Computed values

MnP-type palladium monosilicide (space group No. 62) was studied in PBE, where its formation energy equals -0.52 eV/atom. Experimentally, it has a formation enthalpy of -57.7 kJ/mol (298 K).

the IrNiGeSi (110) surface (space group No. 25) (9.1 Å film) was studied in PBEsol, where its specific surface energy equals 1.17 J/m^2.

the Al₂B₂N₃P (010) surface (space group No. 8) (4.0 Å film) was studied in PBEsol, where its specific surface energy equals 1.27 J/m^2.

A two-dimensional crystal of AlGaTe₂ was studied in PET-OMat-S+D3(BJ) (machine-learned potential), where its mixing energy relative to isostructural AlTe and GaTe sheets equals -20.07 meV per atom.